First-principles data

Q: What does DFT-r2SCAN give for Os6Eu4O19 (I23)?
A: The states at the Fermi level per eV per atom of its element (Eu 5d) is 0.055, the states at the Fermi level per eV per atom of its element (Eu 4f) is 3.58, the states at the Fermi level per eV per atom of its element (Os 5d) is 0.46 and the states at the Fermi level per eV per atom of its element (O 2p) is 0.13.

Q: What does r2SCAN+U shifted to the HSE06 gap give for MgMn2O4 (Imma)?
A: The refractive index at long wavelengths is 2.35, the electronic permittivity is 5.54, the refractive index at 589 nm is 2.78, the birefringence at long wavelengths is 0.088, the birefringence at 589 nm is 0.464 and the onset of direct absorption at 1 per μm is 1.99 eV.

Q: What does r2SCAN+rVV10 give for ThK2I4Br2 (C2/m)?
A: The electron density of states mass is 8.6 m_e, the effective density of conduction states at 300 K is 6.3e+20 per cm³, the distance to the next conduction band is 0.00 eV, the hole mass is 1.4 m_e, the hole density of states mass is 2.5 m_e and the effective density of valence states at 300 K is 9.7e+19 per cm³.

Q: What does DFT-HSE06 give for PdLa2S3 (C2/c)?
A: The calculated band gap is 1.69 eV.

Task: estimate the r2SCAN+rVV10 result for Au3Sb2F18 (P21/c).
Answer: bulk modulus 29 GPa

Q: What does DFT-r2SCAN give for Al11IrY (C2/m)?
A: The formation energy is -0.31 eV/atom.

Q: What does DFT-r2SCAN give for SnRh2Ce (Amm2)?
A: The formation energy is -0.84 eV/atom.

Task: estimate the r2SCAN+rVV10 result for BaSeS3 (Pnma).
Answer: bulk modulus 32 GPa

Q: What does DFT-r2SCAN give for AlGa8Ag2 (C2/m)?
A: The formation energy is 0.09 eV/atom.

Q: What does DFT-r2SCAN give for Ti4Y2Ba6O17 (P63/mmc)?
A: The calculated band gap is 3.22 eV.

Task: estimate the DFT-r2SCAN result for Ga6Fe6Hf (Immm).
Answer: electrons per atom (filled shells, Ga 4p) 2.4 and band centre from the Fermi level (filled shells, Ga 4p) -3.68 eV

Q: What does DFT-r2SCAN give for Zn2Rh3Ba (P6/mmm)?
A: The electrons per atom (filled shells, Ba 5p) is 6.0, the band centre from the Fermi level (filled shells, Ba 5p) is -12.66 eV, the electrons per atom (filled shells, Rh 4d) is 8.7, the band centre from the Fermi level (filled shells, Rh 4d) is -1.59 eV, the electrons per atom (filled shells, Zn 3d) is 10 and the band centre from the Fermi level (filled shells, Zn 3d) is -6.81 eV.

Task: estimate the r2SCAN+rVV10 result for β-gold monoselenide (C2/m).
Answer: elastic constant (C44) 19.7 GPa, elastic constant (C55) 19.0 GPa, elastic constant (C66) 5.2 GPa, elastic constant (C15) -14.1 GPa, elastic constant (C25) 7.6 GPa and elastic constant (C35) -5.4 GPa

Q: What does r2SCAN+rVV10 give for DySm2Na3Se6 (C2/m)?
A: The nearest neighbours (Dy–Se) is 2.87 Å, the nearest neighbours (Sm–Se) is 2.91 Å and the nearest neighbours (Na–Se) is 3.00 Å.

Task: estimate the DFT-HSE06 result for Rb3Mg2NpS6 (C2/m).
Answer: calculated least direct gap 2.03 eV

Task: estimate the DFT-r2SCAN result for MgAl2P3O12 (Cc).
Answer: formation energy -2.63 eV/atom